Simulation summary

* 2H-silicon carbide in P6_3mc, wurtzite input cell: PET-OMAD-S (machine-learned potential) structural energy difference relative to the R3m form -725.5 meV atom⁻¹